A Zn atom (bonded to 4 O; 3.36 Å from the defect) at an O vacancy holding one H (charge -1; as H on metal; the missing O was bonded to 2 In and 1 Ga; nearest metals Ga at 1.9 Å, In at 2.0 Å, In at 2.2 Å, Zn at 3.3 Å and Zn at 3.4 Å) in amorphous InGaZnO4 of low density (4.75 g/cm³) was studied in r²SCAN (remark: such values missed their lab check; a learned potential made the glass; the structure isn't a minimum in HSE06; metals trap two of the electrons, and in HSE06 such forms are almost never as stable as charge +1), where its electric quadrupole interaction constant C_Q(⁶⁷Zn) equals 20.6 MHz and its electric field gradient asymmetry parameter equals 0.64.
Within RPBE//r2SCAN+rVV10, the etch step (*Si)SiF3 + HF(g) → *SiH + SiF4(g) (HF breaking the last Si-Si back bond; once the site has reacted with 2 F2) on Si(110), with one F on each top Si atom (1.25 nm² cell) (remark: r2SCAN+rVV10 missed its lab check on barriers; a higher saddle may lie on the way; a lower path may exist) is found to have an activation energy E_a with respect to the adsorbed reactant state of 2.04 eV, an E(TS) − E(separated reactants) of 2.09 eV and an overall barrier height (greatest energy of any state above any preceding one, desorption steps included) of 2.09 eV.
Within r2SCAN+rVV10, one Cr atom on free-standing monolayer InSe with one Se vacancy in the upper face (where it lands from above, in a periodic sheet of 63 atoms) is found to have an E_HOMO − E_vac (atom side) of -5.16 eV and a LUMO energy referenced to vacuum at the atom-bearing face of -4.06 eV.
The reaction SiH2(NEt2)2 → C8H21N2Si* + H* (by C-H scission; SiH2(NEt2)2 = bis(diethylamino)silane) on bare Cu(111) surface (10 Pa gas pressure, 1.48 nm² cell) was studied in transition-state theory on r2SCAN+rVV10 (remark: this method missed its lab check on sticking probabilities; with estimated vibrations), where its log10 of the frequency factor for reaction of the adsorbed molecule in s⁻¹ at 250 °C equals 13.4 and its log10(k/s⁻¹) from the adsorbed state at 250 °C equals 4.8.
Within r2SCAN+rVV10, a Hf atom (bonded to 4 Cl, and to 4 Mo of the surface) of intact adsorbed HfCl4 on pristine Mo(110) (θ = 0.89 nm⁻²) is found to have a min. Hf-Cl bond distance of 2.47 Å, a distance from Hf to its farthest bonded Cl neighbor of 2.69 Å, a shortest Hf(adsorbate)–Mo(surface) bond length of 2.73 Å, a length of the longest bond from hafnium to surface molybdenum of 3.10 Å and a vertical offset Δz from the highest non-H atom of the pre-adsorption surface of 2.3 Å.
Within HISS + transition-state theory with r2SCAN prefactors, O-site vacancy in amorphous quaternary In–Ga–Zn–O, In:Ga:Zn = 1:3:2 (168-atom supercell, sample 8) (remark: a learned potential made the glass; not checked against measurements) is found to have a log10 of the defect diffusion coefficient in cm²/s at 100 °C, with the Fermi level at the CBM and trapping at charge 0 of -29.3, a log10 of the defect diffusion coefficient in cm²/s at 200 °C, with the Fermi level at the CBM and trapping at charge 0 of -23.1, a log10 of the defect diffusion coefficient in cm²/s at 300 °C, with the Fermi level at the CBM and trapping at charge 0 of -19.1 and a log10 of the defect diffusion coefficient in cm²/s at 400 °C, with the Fermi level at the CBM and trapping at charge 0 of -16.3.
Si–C bond cleavage in the SiC or SiCO cluster model Si(CH₂SiH₃)F₂-CH₂SiH₃ by HF₂⁻ in aqueous solution (3 added explicit waters, c(etchant) = 1 mol/L, along the associative path) was studied in LC-ωPBE-D3(BJ)/SMD//B3LYP-D4 (remark: this method missed its lab check), where its Gibbs free energy barrier at 25 °C (largest rise from the reactants or any preceding minimum) equals 145.9 kJ mol⁻¹ and its base-10 logarithm of the per-bond Eyring rate in s⁻¹ at 25 °C and an etchant concentration of 1 mol L⁻¹ equals -12.8.
An O atom (neighbours Ga at 1.84 Å (which has 3 O), Ga at 1.86 Å (4 O), Zn at 2.03 Å (4 O); 2.85 Å from the defect) at an O vacancy (charge +1; the missing O was bonded to 2 Ga and 2 Zn; nearest metals Ga at 1.8 Å, Ga at 1.9 Å, Zn at 2.5 Å, Zn at 2.7 Å and Zn at 3.3 Å) in amorphous oxide with a metal composition of In:Ga:Zn = 1:1:4 was studied in HSE06 on r2SCAN geometries (remark: a learned potential made the glass; it may ionize in a larger cell; this form is never the stable one in HSE06), where its s-like net spin within the atom's PAW radius equals 0.006 electrons and its n_p↑ − n_p↓ within the atomic PAW sphere equals 0.037 electrons.
Within PBEsol + Boltzmann transport, (110) face of CsCl-type IrAl with an isolated Ta adatom in each surface cell (surface cell area 101 Å²) (remark: the same calculation in r2SCAN missed its lab check on pure metals; a wider cell would probably scatter more) is found to have a fraction of drift momentum lost in surface scattering, 1 - p (0 if specular) of 0.416, a resistivity increase due to surface scattering times film thickness, per surface, for thick films, averaged over the direction of current flow of 16.97 μΩ cm nm, a resistivity size-effect coefficient per surface, Δρ × t, thick-film limit, transport along [001] of 13.34 μΩ cm nm, a resistivity size-effect coefficient per surface, Δρ × t, thick-film limit, transport along [1-10] of 20.46 μΩ cm nm, a diffuse-scattering cross-section of a single defect of 18.6 Å² and a surface-defect resistivity increase times thickness, referred to the clean surface, per 1 nm⁻² of defects of 7.58 μΩ cm nm.
A Cl atom (bonded to Si) of intact adsorbed SiCl4 on bare β-Si₃N₄ (0001) surface (θ = 0.67 nm⁻²) was studied in PBEsol ΔSCF on r2SCAN+rVV10 geometries (remark: not checked against measurements; the surface is metastable, as it has a lower form; at best metastable, as a reacted form is lower; less sure, as electrons probably drifted into a level that the hole pulls down), where its Cl 2p3/2 binding energy shift relative to Cl bonded to Si in gas-phase SiCl₄ equals -0.89 eV.
the Al(CH₂CHCH₂)(C₂H₅)₂* fragmentation step giving Al(CH₂CHCH₂)(C₂H₅)* + C₂H₅* on a NiAl(110) slab with an Al/Ni mixed termination was studied in harmonic transition-state theory on r2SCAN+rVV10//rev-vdW-DF2 (remark: the same calculation in rev-vdW-DF2 missed its lab check on barriers), where its log10(k_f/s⁻¹) at 200 °C equals 7.9, its log10(k_f/s⁻¹) at 300 °C equals 8.6, its log10(k_f/s⁻¹) at 400 °C equals 9.2, its log10 k_b (s⁻¹ per site, unit coverages) at 300 °C equals 9.8 and its log₁₀ of the surface reaction probability per collision from the gas phase at 300 °C equals 0.0.
Within harmonic transition-state theory on r2SCAN+rVV10//rev-vdW-DF2, the reaction Ir(EtCp)(cod)* → Ir(cod)* + (EtCp)* on Si-terminated IrSi(011) (axes b < a < c) (cod: 1,5-cyclooctadiene) (remark: the same calculation in rev-vdW-DF2 missed its lab check on barriers; the barrier may be far too high, as the path may not begin at the reactant's lowest pose; DFT didn't follow the whole path) is found to have a log10(k_f/s⁻¹) at 200 °C of 0.9, a log10(k_f/s⁻¹) at 300 °C of 2.9, a log10(k_f/s⁻¹) at 400 °C of 4.3, a log10 k_b (s⁻¹ per site, unit coverages) at 300 °C of -18.5 and a log₁₀ of the surface reaction probability per collision from the gas phase at 300 °C of -1.9.
Al single atom + 2 V_Se2 (adjacent columns) in free-standing 1H-MoSe₂ monolayer was studied in rev-vdW-DF2 on r2SCAN+rVV10 geometries (remark: not checked against measurements; leaving the opening costs more), where its through-plane migration barrier across the sheet from the deepest site equals 0.20 eV.
Within a collision-limit estimate on ωB97M(2)//PBE0-D3(BJ), the gas-phase reaction Ru(C2Me2)(CO)4 → Ru(CO)4 + butyne (C2Me2: 2-butyne, butyne: 2-butyne) (remark: not checked against measurements) is found to have a log10 of the upper-bound first-order rate constant (s⁻¹) in the high-pressure limit at 200 °C of 5.9, a log10 of the upper-bound first-order rate constant (s⁻¹) in the high-pressure limit at 300 °C of 8.2 and a log10 of the upper-bound first-order rate constant (s⁻¹) in the high-pressure limit at 400 °C of 9.8.
the gas-phase dissociative ionization e⁻ + Ir(CO)(CNMe) → Ir(CO)⁺ + CNMe + 2 e⁻ (CNMe: methyl isocyanide) was studied in PBE0-D3(BJ)//ωB97X-D3(BJ) (remark: not checked against measurements), where its thermochemical threshold at 0 K equals 11.04 eV.
Within RPBE//rev-vdW-DF2, scission of surface-bound Ir(CH₂CHCH₂)(CO)₂ into surface-bound Ir(CH₂CHCH₂)(CO) and CO on Ir(111) is found to have an activation barrier relative to the adsorbed reactant of 0.19 eV.
The etch reaction 1/2 In2O3(s) + 3 HCOOH(g) → In(HCOO)3(g) + 1.5 H2O(g) of In₂O₃ (bulk) (Ia-3) was studied in r2SCAN+rVV10, where its net reaction energy per atom removed equals 0.28 eV.
Within LAK + defect scattering theory, Hf incorporated on the Al sublattice in copper dialuminide (#140) (remark: not checked against measurements) is found to have an orientationally averaged specific residual resistivity (dilute limit) of 11.0 μΩ cm per at.%.
CH₄ on α-cristobalite SiO₂(101) with 4.9 single silanols per nm² (undissociated, 0.61 molecules/nm²) was studied in HSE06-D3//r2SCAN+rVV10 (remark: the same calculation in r2SCAN+rVV10 missed its lab check), where its E_slab+ads − E_slab − E_ads,free equals -0.18 eV.
Within LDA, monoclinic (P21/c) ZrO₂ where La and Si occupy 6.25% and 3.12% of the cation sites and compensating vacancies occupy 1.56% of the O sites (cell and ions relaxed to zero stress, single Zr₂₉La₂SiO₆₃ SQS cell) (remark: not checked against measurements; the monoclinic phase is strongly distorted) is found to have a pseudocubic lattice parameter, shortest axis of 5.137 Å, an intermediate pseudocubic lattice parameter of 5.198 Å and a max(a_pc, b_pc, c_pc) of 5.277 Å.
Within PBEsol on r2SCAN+rVV10 geometries, a free-standing (010) slab of antipolar orthorhombic (Pbca) HfO₂ with 6 cation layers (orientation given for a 10.0 × 5.2 × 5.0 Å bulk cell, each surface carrying 2 adsorbed H₂O per 50 Å²) (remark: the same calculation in r2SCAN+rVV10 missed its lab check) is found to have a surface energy (mean of both faces, relative to the crystal and free H2O at 0 K) of 0.4 J/m^2 and an E_ads per H₂O on the clean slab (negative if exothermic) of -2.201 eV.
Within r²SCAN, cleavage on the (0001) plane of ZrB2 (P6/mmm) (AlB2-type structure) (remark: this method missed its lab check; r2SCAN probably overstates the clean faces' magnetism; leaves out plastic flow and lattice trapping) is found to have a mode I Griffith fracture toughness of 1.97 MPa m^0.5.
Within ωB97M-V//PBE0-D3(BJ), the gas-phase reaction InMe2Cl + H2O → InMe2(OH) + HCl (remark: not checked against measurements) is found to have a ΔrH(298 K) of 93.9 kJ mol⁻¹, a reaction free energy at 298 K and 1 bar of 94 kJ mol⁻¹, a reaction free energy at 500 K and 1 bar of 93 kJ mol⁻¹ and a reaction free energy at 700 K and 1 bar of 92 kJ mol⁻¹.
Within r2SCAN+rVV10//rev-vdW-DF2, CNH2 adsorbed on Sc/Si-terminated ScSi(010) (axes c < a < b) (remark: the same calculation in rev-vdW-DF2 missed its lab check; the program warned about an electronic state) is found to have a ΔE_form with CH₄, NH₃ and H₂ gases as the energy reference of 1.96 eV.